Calculations on ordered Sc<sub>0.25</sub>In<sub>0.25</sub>Al<sub>0.5</sub>N (space group P-4m2) (at 15 GPa) with r2SCAN+rVV10 yield a theoretical band gap E<sub>g</sub> of 2.71 eV. Calculations on TiPtAl2 (space group P4/mmm) (on the lattice of TiNiAl2) with DFT-PBEsol yield an electronic density of states near the Fermi level (within about 0.2 eV) of 0.325 states/eV per atom, a mean Fermi velocity ⟨v<sub>F</sub>⟩ of 3.963 10⁵ m/s, an isotropically averaged Drude plasma energy of 3.637 eV, an ab-plane unscreened plasma frequency of 3.372 eV, a bare c-axis plasma frequency ω<sub>p</sub>,c of 4.116 eV and a (ρλ)_avg over directions of 19.48 10⁻¹⁶ Ω m². With DFT-r2SCAN, we obtain for EuMoCoP2 (space group I-4m2) (remark: doubtful: it relaxed to a cell whose proportions differ from the given one's by over 8%) an atomic volume of 17.4 A^3/atom. With DFT-HSE06, we obtain for TiHf<sub>2</sub>N (space group Immm) an electronic density of states near the Fermi level (within about 0.2 eV) of 0.336 states/eV per atom and a mean Fermi velocity ⟨v<sub>F</sub>⟩ of 5.029 10⁵ m/s. With DFT-r2SCAN, we obtain for GaNaGeSe<sub>2</sub>S<sub>2</sub> (space group C2) an electron effective mass m* of 0.43 m₀. With DFT-HSE06, we obtain for ordered Lu<sub>2</sub>TiMg<sub>0.5</sub>Zn<sub>0.5</sub>N (space group I4/mmm) an electronic density of states near the Fermi level (within about 0.2 eV) of 0.629 states/eV per atom. Calculations on Zr2Nb2CN (space group P2/m) with DFT-PBEsol yield an isotropic aggregate V<sub>P</sub> of 6.567 km/s, a shear sound speed (polycrystalline) of 3.567 km/s and a Debye temperature derived from elastic moduli of 482.5 K. With r2SCAN+D3(BJ)-ATM, we obtain for VS<sub>2</sub> (space group R-3m) an electronic density of states near the Fermi level (within about 0.4 eV) of 0.531 states/eV per atom, a spin polarization near the Fermi level of 62.18 % and a largest single-site spin moment (m<sub>max</sub>) of 1.058 Bohr magnetons. With rVV10, we obtain for CBrN (space group Pmmn) (at 6 GPa) an atomic volume of 16.6 A^3/atom. With DFT (LDA), we obtain for Fe2CoPt2Ni (space group P4mm) (remark: doubtful: it includes the strain energy of another functional's geometry) a ΔH<sub>f</sub> of -0.02 eV atom⁻¹. Calculations on GaCo<sub>2</sub>Y<sub>3</sub> (space group P4/mmm) (-0.75% biaxial strain in the (001) plane) with DFT-PBEsol yield an electronic density of states near the Fermi level (within about 0.2 eV) of 0.554 states/eV per atom, a spin polarization near the Fermi level of 13.31 %, a largest single-site spin moment (m<sub>max</sub>) of 0.704 Bohr magnetons, an energy difference ΔE with respect to the unstrained lattice of 0.457 meV per atom and a mean in-plane stress σ<sub>∥</sub> (positive = tensile) of -0.653 GPa. Calculations on ordered Hg<sub>0.5</sub>Zn<sub>0.5</sub>SnAs<sub>2</sub> (space group I-4) with DFT-PBEsol yield a ΔH<sub>f</sub> of -0.07 eV atom⁻¹. Calculations on CuAl2-type Fe<sub>2</sub>B (at 8 GPa) with HSE12s yield a theoretical band gap E<sub>g</sub> of 0.00 eV. As measured, Fe2B (I4/mcm) at ambient pressure has a band gap of 0 eV (a metal, no gap). Calculations on GaIn3As2PSb (space group Cm) with DFT-r2SCAN yield a lowest zone-center optical phonon frequency (negative if imaginary) of 52.08 cm^-1. Calculations on ScSr<sub>2</sub>O<sub>3</sub>Cl (space group P4/nmm) with r2SCAN+D3(BJ)-ATM yield a static dielectric constant κ of 24.1. Calculations on BeLiAs (space group P6<sub>3</sub>mc) with DD-RSH-CAM yield a theoretical band gap E<sub>g</sub> of 1.89 eV.